Simulation summary

compound & theory & nearest Ta neighbor distance in the transition-state geometry of the most favorable hop [Å] & adatom z coordinate at the saddle point of the easiest hop, with the clean surface's topmost atom at z = 0 [Å] & atoms-in-molecules (AIM) charge at the saddle point of the minimum-barrier hop [e] & adatom spin moment magnitude (Hirshfeld) at the lowest-barrier hopping saddle point [Bohr magnetons] \\
\hline
Au monomer on Ta(110) & r2SCAN+rVV10 & 2.63 & 2.11 & -0.72 & 0.00 \\